Calculated properties

[rVV10] ZrCl3Br (Pmn21), same cell size and shape as SnCl3Br: calculated VBM–CBM gap = 3.61 eV